First-principles data

ammonium aluminium borohydride (No. 70) | r2SCAN+rVV10 and r2SCAN | electron Frohlich coupling 4.77 | electron polaron binding 193 meV | hole Frohlich coupling 7.43 | mean longitudinal polar phonon 37 meV
O$_7$Sc$_2$Zr$_2$ (No. 12) | DFT-r2SCAN | electron Frohlich coupling 3.79 | electron polaron binding 203 meV | electron polaron mass 2.1 m_e | mean longitudinal polar phonon 51 meV
La2Ti2O7 (C2/m) | DFT-r2SCAN | isochoric specific heat at 298 K 0.441 J/(g K)
As$_3$Mg$_2$PSn$_2$ (No. 5), positive charge carriers (holes) | HSE06 + SOC | Seebeck coefficient at 900 K (doping 1e+18 per cm³) 667 μV/K | Seebeck coefficient at 900 K (doping 1e+19 per cm³) 470 μV/K | Seebeck coefficient at 900 K (doping 1e+20 per cm³) 282 μV/K | Seebeck coefficient at 900 K (doping 1e+21 per cm³) 128 μV/K